Calculated properties

orthorhombic CoMn4Pt3 [Pmmm, No. 47] by PBEsol → density of states within about 0.4 eV of the Fermi level 0.599 states/eV per atom, spin polarisation near the Fermi level 20.56 %, largest spin moment on one atom 3.666 μB
tetragonal LaP2Pd4 [P4_2/mnm, No. 136], C_P center, 1 out of 8 by HSE06 → density of states within about 0.4 eV of the Fermi level 0.368 states/eV per atom
trigonal Al3InN2P2 [P3m1, No. 156], Si_Al center (site 2 of 3), 1 out of 12 by HSE06 → density of states within about 0.4 eV of the Fermi level 0.109 states/eV per atom
tetragonal AgCu4Ga3Y2 [P-4m2, No. 115], neutral V_Ga center (5-fold site), simulation box of 30 atoms by HISS → density of states within about 0.4 eV of the Fermi level 0.406 states/eV per atom
tetragonal Rh2SnY [I4/mmm, No. 139], Ga_Sn center, 1 out of 8 by OFR2 → density of states within about 0.4 eV of the Fermi level 0.423 states/eV per atom
trigonal B2Nb [P-3m1, No. 164] by LDA → density of states within about 0.4 eV of the Fermi level 0.343 states/eV per atom
hexagonal Pd7Pt2 [P-62m, No. 189], neutral Pt_Pd center (11-fold site), simulation box of 27 atoms by HSE06 → density of states within about 0.4 eV of the Fermi level 1.239 states/eV per atom
hexagonal HfN4Nb2Zr [P-6m2, No. 187], B_N center (next to 3 Nb and 3 Zr), 1 out of 16 by HSE06 → density of states within about 0.4 eV of the Fermi level 0.307 states/eV per atom